DFT results

formula, symmetry, system, method, remark, result
GaAs, F-43m, "substitutional Be solute on the Ga site at a coherent (111) twin boundary, rotational twin, -1 charge state, energy zero at its bulk site on the lower-energy side of the polar interface", r²SCAN (VASP), not checked against measurements; uncertain by about 0.005 eV from the potential step across the fault, relative energy of the site in a hexagonally stacked layer 1.2 Å from the fault centre towards the anion-terminated face 0.030 eV; relative energy of the site with local cubic stacking 2.0 Å from the fault midplane on the cation-face side 0.015 eV; relative defect energy ΔE at a cubic (k) site 4.5 Å from the fault mid-plane towards the anion-polar face -0.001 eV; relative energy of the site with local cubic stacking 5.3 Å from the fault midplane on the cation-face side 0.001 eV
SiC, P6₃mc, "aluminum substituting for carbon at a (0001) quadruple Shockley-type stacking fault, (4,4) in Zhdanov notation,, 4H, Zhdanov sequence running toward the Si face, q = -1, with respect to the same defect at the bulk cubic site on the polar fault's low-energy side", PBEsol on rescaled r²SCAN geometries (VASP), not checked against measurements; uncertain by about 0.01 eV from the potential step across the fault, site energy at 0.9 Å from the fault center toward the cation face (hexagonal stacking) 0.092 eV; relative defect energy ΔE at a cubic (k) site 1.6 Å from the fault mid-plane towards the anion-polar face 0.077 eV